DFT results

Task: estimate the r2SCAN on HSE06 geometries result for a substitutional Au impurity at the Mg site in cubic magnesia (space group Fm-3m) (charge +1, spin 1, about Oh symmetry, nucleus: Mg with 6 O at 2.06 to 2.10 Å, 4.26 Å from the atom with the most spin, mean of 6 alike).
Answer: quadrupole coupling eQVzz/h of ²⁵Mg 0.27 MHz and net spin on the atom (in its Voronoi cell) 0.010 electrons

Q: What does PBEsol on HSE06 geometries give for a Mg substitutional next to an O substitutional in cubic carbon (space group Fd-3m) (charge 0, spin 1, about Cs symmetry, nucleus: Mg with 1 O at 1.73 Å and 10 C at 1.83 to 2.59 Å, part of the defect, 2.43 Å from the atom with the most spin) (remark: the ground state is unsure)?
A: The quadrupole coupling eQVzz/h of ²⁵Mg is 27.3 MHz and the net spin on the atom (in its Voronoi cell) is 0.075 electrons.